Computed values

At the rev-vdW-DF2 level, RhCl(CO) adsorbed on Rh(211) with a precoverage of 5.6 CO nm⁻² (slab cell with a surface area of 1.07 nm²) (remark: this method missed its lab check on clean surfaces; an adsorbed state may be short-lived) shows a formation energy referenced to solid Rh and gas-phase CH$_4$, H$_2$O, HCl and H$_2$ of 0.27 eV and a change in adsorption energy relative to the clean surface (positive = weaker binding) of 0.71 eV.
At the HISS level, F on O's site in amorphous InGaZnO4 (at an O site originally bonded to Zn at 1.97 Å, Ga at 2.01 Å, In at 2.11 Å, In at 2.54 Å, Fermi level at the conduction band minimum, against ½F2 and ½O2) (remark: a learned potential made the glass; not checked against measurements; one site in one model) shows an E$_f$ (q = +1) of -0.78 eV.
According to RPBE//rev-vdW-DF2, CH$_2$C(CH$_2$)NC on Ni-terminated δ-Ni$_2$Si(100), axes b < a < c (remark: the same calculation in rev-vdW-DF2 missed its lab check) has a formation energy relative to CH$_4$(g), NH$_3$(g) and H$_2$(g) of 6.35 eV.
According to r²SCAN+rVV10//rev-vdW-DF2, Mo(cyclo[CCHCHCHCH])* on Mo(110) (remark: the same calculation in rev-vdW-DF2 missed its lab check) has a formation energy referenced to solid Mo and gas-phase CH$_4$ and H$_2$ of 5.72 eV.
According to HSE, N on O's site in amorphous Ga2O3 (at an O site originally bonded to Ga at 1.83 Å, Ga at 1.90 Å, Ga at 1.93 Å, Fermi level at the conduction band minimum, against ½N2 and ½O2) (remark: a learned potential made the glass; not checked against measurements, and a related check on crystals missed; one site in one model) has an E$_f$ (q = +1) of 6.28 eV and an E$_f$ (q = -1) of 3.20 eV.
According to optB88-vdW//rev-vdW-DF2, the CHCHCH adsorbate on the silicon-terminated (111) face of CoSi$_2$ already covered by 16.1 additional silicon atoms per square nanometer (slab cell with a surface area of 1.12 nm²) (remark: the same calculation in rev-vdW-DF2 missed its lab check on clean surfaces) has a formation energy (reference species: CH$_4$(g), H$_2$(g)) of 3.66 eV and a change in adsorption energy relative to the clean surface (positive = weaker binding) of 0.43 eV.
According to r²SCAN, hydrogen interstitial defect in a-Ga-Zn-O, Ga/Zn = 5/1 (mean over sites, Fermi level at the conduction band minimum, against ½H$_2$) (remark: a learned potential made the glass; not checked against measurements) has an E$_f$ (q = +1) of -0.20 eV and an E$_{form}$ at charge -1 (only hydride sites included at charge -1) of 0.76 eV.
According to RPBE//rev-vdW-DF2, Ti(CH3CH(CH3)O)(CH3C(CH3)O) adsorbed on Si-terminated C49-TiSi2(021) (axes a < c < b) (remark: the same calculation in rev-vdW-DF2 missed its lab check; the surface itself rearranges) has a formation energy relative to Ti(s), CH$_4$(g), H$_2$O(g) and H$_2$(g) of 2.86 eV.
At the rev-vdW-DF2 level, AlH3Br adsorbed on Al/Sc-terminated Al3Sc(111) (remark: this method missed its lab check; some starts fell apart, so it may be short-lived) shows a formation energy referenced to solid Al and gas-phase HBr and H$_2$ of -1.90 eV.
At the r²SCAN level, a single O$_2$ molecule in an interstitial position in amorphous 1:5 Ga-Zn oxide (for E$_F$ at the CB minimum and a reservoir of O$_2$ gas, at the edge of a void where it settles at charge 0 as triplet O$_2$, one O having zero metal coordination and its partner attached to Zn at 2.38 Å) (remark: a learned potential made the glass; not checked against measurements, and a related check on crystals missed; without dispersion; one site in one model) shows an E$_f$ (q = 0) of 0.10 eV and an E$_f$ (q = -1) of -0.78 eV.
According to HSE06 (relaxed in HSE06), an interstitial O2 molecule in amorphous In-Ga-Zn oxide (In:Ga:Zn = 1:1:4) (at a site beside a void where it rests at charge 0 as a triplet O2 molecule, with O bonded to Zn at 2.44 Å, and O bonded to no metal, Fermi level at the conduction band minimum, against O2 gas) (remark: a learned potential made the glass; not checked against measurements, and a related check on crystals missed; without dispersion; one site in one model) has an E$_f$ (q = 0) of 1.07 eV, an E$_f$ (q = -1) of 0.01 eV and an E$_f$ (q = -2) of -0.36 eV.
According to rev-vdW-DF2, CHOH/Ru(0001) with 1.3 preadsorbed C6H5C2H5 per nm² (1.59 nm² cell, PhEt: ethylbenzene) (remark: this method missed its lab check on clean surfaces; an adsorbed state may be short-lived) has a formation energy relative to CH$_4$(g), H$_2$O(g) and H$_2$(g) of 1.40 eV.
At the DD-PBE0 level, the N dopant at the O site of amorphous In-Ga-O with cation ratio In:Ga = 1:5 (for E$_F$ at the conduction band minimum and ½N$_2$ and ½O$_2$ reservoirs, at the oxygen site formerly bound to gallium at 1.85 and 1.86 Å and indium at 2.18 Å) (remark: a learned potential made the glass; not checked against measurements, and a related check on crystals missed; one site in one model) shows an E$_f$ (q = +1) of 5.71 eV and an E$_f$ (q = -1) of 3.47 eV.
According to HISS, N on O's site in amorphous In-Ga-Zn oxide (In:Ga:Zn = 4:2:3) (at an O site originally bonded to In at 2.05 Å, In at 2.10 Å, In at 2.11 Å, Fermi level at the conduction band minimum, against ½N2 and ½O2) (remark: a learned potential made the glass; not checked against measurements, and a related check on crystals missed; a single hole may be bound too weakly; one site in one model) has an E$_f$ (q = 0) of 4.55 eV.
At the optB88-vdW//rev-vdW-DF2 level, BHF adsorbed on Ir(111) (remark: the same calculation in rev-vdW-DF2 missed its lab check) shows a formation energy relative to BH$_3$(g), HF(g) and H$_2$(g) of -2.46 eV.
According to r²SCAN+rVV10//rev-vdW-DF2, adsorbed CH$_3$CH on the Ru/Si-terminated (110) surface of CsCl-type RuSi (remark: the same calculation in rev-vdW-DF2 missed its lab check) has a formation energy (reference species: CH$_4$(g), H$_2$(g)) of 1.96 eV.
At the RPBE//rev-vdW-DF2 level, cyclo-CH$_2$CH$_2$CH$_2$CH$_2$CH$_2$CH$_2$CH$_2$CH_ads at the Al/Ir-terminated IrAl(110) surface (remark: the same calculation in rev-vdW-DF2 missed its lab check) shows a formation energy (reference species: CH$_4$(g), H$_2$(g)) of 7.93 eV.
According to r²SCAN+rVV10//rev-vdW-DF2, surface-bound Ti(CH$_2$)Cl$_3$ on aluminum-terminated Al$_3$Ti(110) (remark: the same calculation in rev-vdW-DF2 missed its lab check; some starts fell apart, so it may be short-lived) has a formation energy relative to Ti(s), CH$_4$(g), HCl(g) and H$_2$(g) of -4.83 eV.
According to HISS, a near-interface Si vacancy in HfO$_2$/Si(001) (0.3 Å into the Si from interface 1, the upper (001) face of Si against HfO2, at a site bonded to 2 O + 2 Si, Fermi level at the VBM of Si, against Si) (remark: one site in one model; not converged with the cell's size; not checked against measurements) has an E$_f$ (q = -3) of 7.66 eV.
According to optB88-vdW//rev-vdW-DF2, CH3CH(CH3)N adsorbed on Cu(111) (remark: the same calculation in rev-vdW-DF2 missed its lab check) has a formation energy relative to CH$_4$(g), NH$_3$(g) and H$_2$(g) of 2.29 eV.
At the r²SCAN+rVV10//rev-vdW-DF2 level, Ti(NH)Cl on the N/Ti-terminated (100) surface of TiN (remark: the same calculation in rev-vdW-DF2 missed its lab check) shows a formation energy relative to Ti(s), HCl(g), NH$_3$(g) and H$_2$(g) of -2.72 eV.
At the r²SCAN+rVV10//rev-vdW-DF2 level, surface-bound CNH on silicon-terminated NiSi$_2$(111) (remark: the same calculation in rev-vdW-DF2 missed its lab check) shows a formation energy relative to CH$_4$(g), NH$_3$(g) and H$_2$(g) of 2.96 eV.
At the optB88-vdW//rev-vdW-DF2 level, MoBr$_2$ surface species on an MoSi$_2$(112) slab (tetragonal, Si-terminated) (remark: the same calculation in rev-vdW-DF2 missed its lab check) shows a formation energy referenced to solid Mo and gas-phase HBr and H$_2$ of -3.15 eV.
At the r²SCAN level, the N_O defect in a-In-Ga-Zn-O with a cation ratio of In:Ga:Zn = 1:3:2 (threefold O site in the pristine host with Ga at 1.87 Å and In at 2.07 and 2.07 Å, E$_F$ = E$_C$, ½N$_2$ and ½O$_2$ as references) (remark: a learned potential made the glass; not checked against measurements, and a related check on crystals missed; one site in one model; the holes would rather be in the valence band) shows an E$_f$ (q = +1) of 6.27 eV.
At the DD-PBE0 level, interstitial F in amorphous In-Ga-Zn oxide (In:Ga:Zn = 2:1:2) (at a site where it rests at charge -1 as a fluoride ion, with F bonded to Zn at 2.06 Å, Zn at 2.09 Å, In at 2.37 Å, Fermi level at the conduction band minimum, against ½F2) (remark: a learned potential made the glass; not checked against measurements; one site in one model) shows an E$_f$ (q = -1) of -3.22 eV.
According to HSE, an O vacancy in amorphous In-Ga-Zn oxide (In:Ga:Zn = 2:3:1) (mean over 4 sites with 2 In + 1 Ga + 1 Zn around the O site, Fermi level at the conduction band minimum, against ½O2) (remark: a learned potential made the glass; not checked against measurements; some of its traps are shallow in r2SCAN, and may ionise in a larger cell) has an E$_f$ (q = 0) of 3.26 eV.
According to optB88-vdW//rev-vdW-DF2, Ru(dmbd)(CO) adsorbed on Al-terminated RuAl(100) (dmbd: 2,3-dimethylbutadiene) (remark: the same calculation in rev-vdW-DF2 missed its lab check) has a formation energy relative to Ru(s), CH$_4$(g), H$_2$O(g) and H$_2$(g) of 4.77 eV.
According to HISS, H interstitial near the Si(001) interface with Si$_4$O$_5$N$_2$ (2.4 Å into the Si from interface 1, bonded to 2 Si at charge +1, bonded to 1 Si at charge -1, Fermi level at the VBM of Si, against H2 molecules) (remark: one site in one model; not checked against measurements) has an E$_f$ (q = 0) of 1.67 eV.
At the optB88-vdW//rev-vdW-DF2 level, N(CH3)2 adsorbed on Al-terminated θ-CuAl2(001) (remark: the same calculation in rev-vdW-DF2 missed its lab check) shows a formation energy relative to CH$_4$(g), NH$_3$(g) and H$_2$(g) of 0.76 eV.
At the HISS level, interstitial O in amorphous In-Ga oxide (In:Ga = 1:1) (at a site where it rests at charge 0 as a peroxide ion, with O bonded to Ga at 1.93 Å, and O bonded to Ga at 1.87 Å, Ga at 1.91 Å, Fermi level at the conduction band minimum, against ½O2) (remark: a learned potential made the glass; not checked against measurements, and a related check on crystals missed; a single hole may be bound too weakly; one site in one model) shows an E$_f$ (q = -1) of 0.21 eV.
According to optB88-vdW//rev-vdW-DF2, AlH(CH3) adsorbed on Al/Rh-terminated RhAl(110) (remark: the same calculation in rev-vdW-DF2 missed its lab check; a bond is so stretched that an adsorbate may be little more than its pieces) has an energy of formation from Al(s) and CH$_4$(g) of -1.40 eV.
According to RPBE//rev-vdW-DF2, Me-amd adsorbed on Co/Si-terminated CoSi(100) (Me-amd: N,N'-dimethylacetamidinate) (remark: the same calculation in rev-vdW-DF2 missed its lab check) has a formation energy relative to CH$_4$(g), NH$_3$(g) and H$_2$(g) of 4.35 eV.